DFT results

cubic LiRhO2 was studied in r2SCAN+rVV10, where its energy of formation equals -1.4 eV per atom. zinc molybdate [R-3, #148] was studied in r2SCAN+D4, where its energy of formation equals -1.9 eV per atom. Measurements on ZnMoO4 (P-1) find a formation enthalpy of -1139.7 kJ/mol. sodium niobate [P63/m, #176] was studied in r2SCAN meta-GGA, where its energy of formation equals -2.7 eV per atom. As measured, NaNbO3 (Pbcm) has a formation enthalpy of -1315.9 kJ/mol (298 K). Within r2SCAN+rVV10, CrTcCl6 [R-3, #148] is found to have an energy of formation of -1.2 eV per atom. Within r2SCAN meta-GGA, pyrite-type rhodium ditelluride is found to have an energy of formation of -0.4 eV per atom. Within DFT (PBE), YB2C2 [I4/mcm, #140] is found to have an energy of formation of -0.4 eV per atom. Bi2Hg3S2Cl8 [C2/m, #12] was studied in r2SCAN+rVV10, where its energy of formation equals -0.9 eV per atom. Within r2SCAN meta-GGA, Zr2In [P63/mmc, #194] is found to have an energy of formation of -0.3 eV per atom. Within r2SCAN+rVV10, Y4Th3Te12 [C2/m, #12] is found to have an energy of formation of -1.5 eV per atom. LuSBr [R-3m, #166] was studied in r2SCANh, where its energy of formation equals -2.2 eV per atom. CsAgO2 [Cmcm] was studied in r2SCAN+rVV10, where its energy of formation equals -0.8 eV per atom. BeCr6GeO12 [R3c, #161] was studied in r2SCAN+U, where its energy of formation equals -2.3 eV per atom.